compound  symmetry  functional  vibrational free energy at 50 K [meV atom⁻¹]  vibrational free energy at 100 K [meV atom⁻¹]  vibrational free energy at 200 K [meV atom⁻¹]  vibrational free energy at 298 K [meV atom⁻¹]  vibrational free energy at 600 K [meV atom⁻¹]  vibrational free energy at 1000 K [meV atom⁻¹]
CrAlMgS4  Imma, orthorhombic  DFT-r2SCAN  49  48  37  18  -80  -269
AlGaSe3  Cc, monoclinic  r²SCAN+rVV10  34  30  10  -20  -153  -389